Simulation summary

formula; symmetry; case; theory; remark; substitution energy [eV]
rhombohedral TiSe2O6; R3; Bi substituting for Ti, 1 in 4; HSE06+D3(BJ); doubtful: it includes the strain energy of another functional's geometry; 6.86
Y3Ag3Ga8; C2/m; Ti substituting for Y (17-fold site), 1 in 6; hybrid DFT (HSE06); doubtful: it includes the strain energy of another functional's geometry; 2.00
Nb3Te; Pm-3n; Br substituting for Te, 1 in 16; hybrid DFT (HSE06); -; 3.03
Ba3SiCl2; Immm; S substituting for Cl, 1 in 10; hybrid DFT (HSE06); doubtful: it includes the strain energy of another functional's geometry; 0.26